| Crystal | Symmetry | Case | lab value | Functional | Result |
|---|---|---|---|---|---|
| CsAgCdTe$_{2}$ | I$\bar{4}$m2 | - | - | r2SCAN+rVV10 | energy of formation -0.72 eV/atom |
| Na$_{2}$Sn$_{2}$Te$_{3}$ | I2$_{1}$3 | - | - | r2SCAN+rVV10 | volume 30.1 Å³/atom |
| YPt$_{2}$Al | P6$_{3}$/mmc | - | - | r2SCAN | density 11.27 g/cm³; energy above competing phases 18 meV/atom; cohesive energy 6.03 eV/atom; states at Fermi level 0.49 per eV per atom |
| NaLiGeO3 | Cm | - | - | r2SCAN | density 3.29 g/cm³; cohesive energy 4.48 eV/atom |
| LiTaO$_{2}$F$_{2}$ | Cmmm | - | - | HSE06 | calculated least direct gap 5.56 eV |
| Pb$_{6}$Ge$_{4}$Te$_{5}$S$_{5}$ | R3m | - | - | PBE | calculated band gap 0.49 eV |
| RbMn$_{2}$AsS | Pnma | - | - | r2SCAN+rVV10 | largest atomic moment 4.16 μB; magnetisation 0.00 T; lead of parallel spins over the best other order -224 meV per magnetic atom |
| Mg$_{2}$H$_{2}$O | P$\bar{3}$m1 | orbitals: H Mg O | - | r2SCAN+rVV10 | share of Mg s at the bottom of a free layer's empty states 73 %; share of O s at the bottom of a free layer's empty states 2 %; share of O p at the bottom of a free layer's empty states 0.0 % |
| LaPtSi | I41md | - | - | r2SCAN | mismatch between the filled Pt d states and copper's 0.56 eV |
| zircon-type yttrium chromate(V) | - | - | - | HSE06 | band gap by HSE06 1.98 eV |
| YNiPtSnSi | P4/nmm | - | - | r2SCAN | energy of formation -0.86 eV/atom |
| TcAl4 | Cm | - | - | r2SCAN | volume 15.1 Å³/atom |
| Hg2AsCl2 | C2/m | - | - | PBE | net moment 0.00 μB/atom |
| Mn$_{4}$AgAu | P4/mmm | - | - | r2SCAN | energy of formation -0.19 eV/atom |
| Ba2NiRuO6 | No. 12 | - | - | r2SCAN+U | energy of formation -2.09 eV/atom |
| TlInCl$_{2}$ | P2$_{1}$/m | - | - | HSE06 | calculated least direct gap 2.41 eV |
| Li$_{5}$AuBi$_{2}$ | R$\bar{3}$m | - | - | r2SCAN+rVV10 | net moment 0.00 μB/atom |
| K2SiS3 | C2/m | - | - | r2SCAN+rVV10 | energy of formation -1.31 eV/atom |
| Na8Se3S | I4/mmm | - | - | r2SCAN | calculated band gap 2.75 eV |
| Na4B2O5 | Cmcm | - | - | r2SCAN | net moment 0.00 μB/atom |
| RuMo$_{2}$Se$_{4}$ | P$\bar{1}$ | - | RuMo2Se4 (Chevrel phase, R-3): band gap 1.3 eV | HSE06 | calculated band gap 0.92 eV |
| Fe$_{3}$Co$_{3}$Pt$_{2}$ | P$\bar{6}$m2 | - | - | r2SCAN | net moment 1.90 μB/atom |
| Ca$_{4}$Al$_{5}$B$_{11}$O$_{28}$ | P2 | - | - | r2SCAN | energy of formation -2.97 eV/atom |
| Na$_{2}$Ca$_{3}$Si$_{6}$O$_{16}$ | P$\bar{1}$ | - | formation enthalpy -8363.8 kJ/mol (298 K) | r2SCAN | energy of formation -3.06 eV/atom |